First-principles data

* Cu(AsF6)F (Imma): r²SCAN rms displacement of F along the a axis at 298 K 0.159 Å, RMS atomic displacement (F, b axis, 298 K) 0.183 Å, √⟨u_c²⟩ of F at 298 K 0.186 Å
* La2ZnRuO6 (R-3): r²SCAN √⟨u_c²⟩ of La at 298 K 0.088 Å, √⟨u_⊥c²⟩ of La at 298 K 0.080 Å, √⟨u_c²⟩ of Zn at 298 K 0.074 Å, √⟨u_⊥c²⟩ of Zn at 298 K 0.074 Å, √⟨u_c²⟩ of Ru at 298 K 0.060 Å, √⟨u_⊥c²⟩ of Ru at 298 K 0.060 Å
* SrCaMnGaO5 (C2): r²SCAN+U rms displacement of Mn along the a axis at 298 K 0.089 Å, RMS atomic displacement (Mn, b axis, 298 K) 0.054 Å, √⟨u_c²⟩ of Mn at 298 K 0.054 Å, rms displacement of Ga along the a axis at 298 K 0.064 Å, RMS atomic displacement (Ga, b axis, 298 K) 0.073 Å, √⟨u_c²⟩ of Ga at 298 K 0.073 Å
* LiMnFeF6 (P321): r²SCAN+U √⟨u_c²⟩ of F at 298 K 0.116 Å, √⟨u_⊥c²⟩ of F at 298 K 0.110 Å
* Cu2Al2Se3S (C2): r²SCAN rms displacement of Cu along the a axis at 298 K 0.129 Å, RMS atomic displacement (Cu, b axis, 298 K) 0.127 Å, √⟨u_c²⟩ of Cu at 298 K 0.130 Å, rms displacement of Al along the a axis at 298 K 0.094 Å, RMS atomic displacement (Al, b axis, 298 K) 0.098 Å, √⟨u_c²⟩ of Al at 298 K 0.096 Å
* zircon-type EuCrO4: r²SCAN √⟨u_c²⟩ of Eu at 298 K 0.074 Å, √⟨u_⊥c²⟩ of Eu at 298 K 0.087 Å, √⟨u_c²⟩ of Cr at 298 K 0.065 Å, √⟨u_⊥c²⟩ of Cr at 298 K 0.083 Å, √⟨u_c²⟩ of O at 298 K 0.095 Å, √⟨u_⊥c²⟩ of O at 298 K 0.115 Å
* LiErP4O12 (C2/c): r²SCAN rms displacement of P along the a axis at 298 K 0.071 Å, RMS atomic displacement (P, b axis, 298 K) 0.074 Å, √⟨u_c²⟩ of P at 298 K 0.077 Å, rms displacement of O along the a axis at 298 K 0.097 Å, RMS atomic displacement (O, b axis, 298 K) 0.097 Å, √⟨u_c²⟩ of O at 298 K 0.098 Å
* RhSbO4 (P2_1/c): r²SCAN rms displacement of O along the a axis at 298 K 0.077 Å, RMS atomic displacement (O, b axis, 298 K) 0.084 Å, √⟨u_c²⟩ of O at 298 K 0.077 Å
* copper chromium thiophosphate (P2_1/c): r²SCAN+rVV10 rms displacement of Cu along the a axis at 298 K 0.098 Å, RMS atomic displacement (Cu, b axis, 298 K) 0.097 Å, √⟨u_c²⟩ of Cu at 298 K 0.218 Å, rms displacement of Cr along the a axis at 298 K 0.079 Å, RMS atomic displacement (Cr, b axis, 298 K) 0.079 Å, √⟨u_c²⟩ of Cr at 298 K 0.102 Å
* Ca2PdNbO6 (P2_1/m): r²SCAN rms displacement of Ca along the a axis at 298 K 0.085 Å, RMS atomic displacement (Ca, b axis, 298 K) 0.089 Å, √⟨u_c²⟩ of Ca at 298 K 0.081 Å, rms displacement of Pd along the a axis at 298 K 0.061 Å, RMS atomic displacement (Pd, b axis, 298 K) 0.059 Å, √⟨u_c²⟩ of Pd at 298 K 0.061 Å
* BaAgScSe3 (Cmcm): r²SCAN+rVV10 rms displacement of Ag along the a axis at 298 K 0.132 Å, RMS atomic displacement (Ag, b axis, 298 K) 0.121 Å, √⟨u_c²⟩ of Ag at 298 K 0.114 Å, rms displacement of Ba along the a axis at 298 K 0.093 Å, RMS atomic displacement (Ba, b axis, 298 K) 0.105 Å, √⟨u_c²⟩ of Ba at 298 K 0.127 Å
* SrLaFeSnO6 (Pc): r²SCAN+U rms displacement of Fe along the a axis at 298 K 0.063 Å, RMS atomic displacement (Fe, b axis, 298 K) 0.063 Å, √⟨u_c²⟩ of Fe at 298 K 0.063 Å, rms displacement of Sn along the a axis at 298 K 0.055 Å, RMS atomic displacement (Sn, b axis, 298 K) 0.055 Å, √⟨u_c²⟩ of Sn at 298 K 0.055 Å
* SrYAgSe2S (Cmcm): r²SCAN rms displacement of Ag along the a axis at 298 K 0.123 Å, RMS atomic displacement (Ag, b axis, 298 K) 0.121 Å, √⟨u_c²⟩ of Ag at 298 K 0.110 Å, rms displacement of Sr along the a axis at 298 K 0.099 Å, RMS atomic displacement (Sr, b axis, 298 K) 0.106 Å, √⟨u_c²⟩ of Sr at 298 K 0.147 Å
* SrSn2As2 (R-3m): r²SCAN+rVV10 √⟨u_c²⟩ of Sr at 298 K 0.109 Å, √⟨u_⊥c²⟩ of Sr at 298 K 0.097 Å, √⟨u_c²⟩ of Sn at 298 K 0.098 Å, √⟨u_⊥c²⟩ of Sn at 298 K 0.104 Å, √⟨u_c²⟩ of As at 298 K 0.099 Å, √⟨u_⊥c²⟩ of As at 298 K 0.092 Å
* Cu2ScGaO4 (P-3m1): r²SCAN √⟨u_c²⟩ of Cu at 298 K 0.062 Å, √⟨u_⊥c²⟩ of Cu at 298 K 0.128 Å, √⟨u_c²⟩ of Sc at 298 K 0.100 Å, √⟨u_⊥c²⟩ of Sc at 298 K 0.060 Å, √⟨u_c²⟩ of Ga at 298 K 0.075 Å, √⟨u_⊥c²⟩ of Ga at 298 K 0.066 Å
* CaMg2SbN (P4/mmm): r²SCAN √⟨u_c²⟩ of Ca at 298 K 0.073 Å, √⟨u_⊥c²⟩ of Ca at 298 K 0.082 Å, √⟨u_c²⟩ of Mg at 298 K 0.116 Å, √⟨u_⊥c²⟩ of Mg at 298 K 0.104 Å, √⟨u_c²⟩ of Sb at 298 K 0.113 Å, √⟨u_⊥c²⟩ of Sb at 298 K 0.075 Å
* Cs3InO3 (P2_1/c): r²SCAN+rVV10 rms displacement of O along the a axis at 298 K 0.149 Å, RMS atomic displacement (O, b axis, 298 K) 0.159 Å, √⟨u_c²⟩ of O at 298 K 0.150 Å
* post-perovskite NaCoF3: r²SCAN+U rms displacement of Na along the a axis at 298 K 0.106 Å, RMS atomic displacement (Na, b axis, 298 K) 0.113 Å, √⟨u_c²⟩ of Na at 298 K 0.153 Å, rms displacement of Co along the a axis at 298 K 0.078 Å, RMS atomic displacement (Co, b axis, 298 K) 0.094 Å, √⟨u_c²⟩ of Co at 298 K 0.085 Å
* MAB phase manganese aluminium boride (Cmmm): r²SCAN rms displacement of Mn along the a axis at 298 K 0.057 Å, RMS atomic displacement (Mn, b axis, 298 K) 0.060 Å, √⟨u_c²⟩ of Mn at 298 K 0.055 Å, rms displacement of Al along the a axis at 298 K 0.069 Å, RMS atomic displacement (Al, b axis, 298 K) 0.057 Å, √⟨u_c²⟩ of Al at 298 K 0.072 Å
* scheelite-type lutetium vanadate: r²SCAN √⟨u_c²⟩ of Lu at 298 K 0.063 Å, √⟨u_⊥c²⟩ of Lu at 298 K 0.066 Å, √⟨u_c²⟩ of V at 298 K 0.069 Å, √⟨u_⊥c²⟩ of V at 298 K 0.058 Å, √⟨u_c²⟩ of O at 298 K 0.081 Å, √⟨u_⊥c²⟩ of O at 298 K 0.081 Å
* Cs2BaThS4 (P2/m): r²SCAN+rVV10 rms displacement of Cs along the a axis at 298 K 0.169 Å, RMS atomic displacement (Cs, b axis, 298 K) 0.151 Å, √⟨u_c²⟩ of Cs at 298 K 0.141 Å, rms displacement of Ba along the a axis at 298 K 0.092 Å, RMS atomic displacement (Ba, b axis, 298 K) 0.095 Å, √⟨u_c²⟩ of Ba at 298 K 0.122 Å
* BaMn3(PO4)3 (Imma): r²SCAN+U rms displacement of Ba along the a axis at 298 K 0.089 Å, RMS atomic displacement (Ba, b axis, 298 K) 0.103 Å, √⟨u_c²⟩ of Ba at 298 K 0.074 Å, rms displacement of Mn along the a axis at 298 K 0.081 Å, RMS atomic displacement (Mn, b axis, 298 K) 0.075 Å, √⟨u_c²⟩ of Mn at 298 K 0.085 Å
* CaCoOS (P6_3mc): r²SCAN √⟨u_c²⟩ of Ca at 298 K 0.115 Å, √⟨u_⊥c²⟩ of Ca at 298 K 0.086 Å, √⟨u_c²⟩ of Co at 298 K 0.091 Å, √⟨u_⊥c²⟩ of Co at 298 K 0.091 Å, √⟨u_c²⟩ of O at 298 K 0.093 Å, √⟨u_⊥c²⟩ of O at 298 K 0.095 Å
* Y3Cu4Si4 (Immm): r²SCAN rms displacement of Si along the a axis at 298 K 0.069 Å, RMS atomic displacement (Si, b axis, 298 K) 0.081 Å, √⟨u_c²⟩ of Si at 298 K 0.072 Å
* CsTiF4 (P4/nmm): r²SCAN+U √⟨u_c²⟩ of Cs at 298 K 0.161 Å, √⟨u_⊥c²⟩ of Cs at 298 K 0.136 Å, √⟨u_c²⟩ of Ti at 298 K 0.095 Å, √⟨u_⊥c²⟩ of Ti at 298 K 0.083 Å, √⟨u_c²⟩ of F at 298 K 0.140 Å, √⟨u_⊥c²⟩ of F at 298 K 0.149 Å
* CuBO2 (I-42d): r²SCAN √⟨u_c²⟩ of Cu at 298 K 0.115 Å, √⟨u_⊥c²⟩ of Cu at 298 K 0.093 Å, √⟨u_c²⟩ of B at 298 K 0.065 Å, √⟨u_⊥c²⟩ of B at 298 K 0.064 Å, √⟨u_c²⟩ of O at 298 K 0.073 Å, √⟨u_⊥c²⟩ of O at 298 K 0.067 Å
* Ba3GaS4Br (Pnma): r²SCAN+rVV10 rms displacement of Ba along the a axis at 298 K 0.115 Å, RMS atomic displacement (Ba, b axis, 298 K) 0.102 Å, √⟨u_c²⟩ of Ba at 298 K 0.118 Å, rms displacement of Ga along the a axis at 298 K 0.100 Å, RMS atomic displacement (Ga, b axis, 298 K) 0.089 Å, √⟨u_c²⟩ of Ga at 298 K 0.094 Å
* Ba2U2O7 (Imma): r²SCAN+U rms displacement of O along the a axis at 298 K 0.096 Å, RMS atomic displacement (O, b axis, 298 K) 0.108 Å, √⟨u_c²⟩ of O at 298 K 0.106 Å
* Sr2ZnPtO6 (R-3): r²SCAN √⟨u_c²⟩ of O at 298 K 0.118 Å, √⟨u_⊥c²⟩ of O at 298 K 0.106 Å
* Rb3K3HgF8 (R-3m): r²SCAN √⟨u_c²⟩ of F at 298 K 0.142 Å, √⟨u_⊥c²⟩ of F at 298 K 0.143 Å
* molybdomenite (lead(II) selenite): r²SCAN+rVV10 rms displacement of O along the a axis at 298 K 0.121 Å, RMS atomic displacement (O, b axis, 298 K) 0.145 Å, √⟨u_c²⟩ of O at 298 K 0.143 Å
* Sr2Cu2CoO2Se2 (I4/mmm): r²SCAN √⟨u_c²⟩ of Sr at 298 K 0.091 Å, √⟨u_⊥c²⟩ of Sr at 298 K 0.087 Å, √⟨u_c²⟩ of Cu at 298 K 0.131 Å, √⟨u_⊥c²⟩ of Cu at 298 K 0.161 Å, √⟨u_c²⟩ of Co at 298 K 0.147 Å, √⟨u_⊥c²⟩ of Co at 298 K 0.069 Å